DFT results

r2SCAN+rVV10 with HSE06 band edges run on Pnma trinickel boride (001) contact on Fd-3m carbon(111), fit 3 (remark: this method failed a lab check: a barrier's change between two metals on one substrate) finished: Schottky barrier height for electrons = 4.65 eV, Schottky barrier height for holes = 0.658 eV
HSE06 run on tetragonal Ag2SrF8 (No. 97) finished: computed direct band gap = 3.76 eV
r2SCAN+rVV10 with HSE06 band edges run on I4_1/a barium tungstate (001)/P-4m2 InGaAs2(001) [zincblende (100)] finished: valence band step from InGaAs2 to BaWO4 = -4.37 eV, conduction band step from InGaAs2 to BaWO4 = 1.28 eV
r2SCAN+rVV10 run on P6_3/mmc osmium(10-10)/Fm-3m thorium monophosphide (100) finished: work per unit area to separate the interface into two free surfaces = 4.23 J/m2, minimum interfacial distance = 2.29 Å, Φ(Os) − Φ(ThP) = 2.27 eV
r2SCAN+rVV10 with HSE06 band edges run on Cmc21 Si2N2O(100) on R-3m AgScO2(0001) finished: valence band step from AgScO2 to Si2N2O = -2.31 eV, conduction band step from AgScO2 to Si2N2O = 0.817 eV
r²SCAN run on Ti3MoN (Pm-3m) finished: first-step mass gain due to Mg uptake = 71.9 %
HSE06 + spin-orbit coupling run on In0.3125Ga0.6875As0.375Sb0.625/In0.1875Al0.8125As0.25Sb0.75 grown on InAs(001) finished: conduction band step from In0.3125Ga0.6875As0.375Sb0.625 to In0.1875Al0.8125As0.25Sb0.75 = 0.834 eV, valence band step from In0.1875Al0.8125As0.25Sb0.75 to In0.3125Ga0.6875As0.375Sb0.625 = 0.319 eV, computed band gap Eg of In0.3125Ga0.6875As0.375Sb0.625 = 0.308 eV, computed band gap Eg of In0.1875Al0.8125As0.25Sb0.75 = 1.46 eV
r2SCAN+rVV10 with HSE06 band edges run on P4_2/mnm magnesium fluoride (100)/P2_12_12_1 germanium difluoride (011), fit 2 finished: valence band step from GeF2 to MgF2 = -3.45 eV, conduction band step from GeF2 to MgF2 = 1.04 eV